CuGaI₂Br₂ (C2/m)
functional: vdW-DF-cx
density of electronic states g(E) within roughly 0.4 eV on either side of the Fermi level: 0.413 states/eV per atom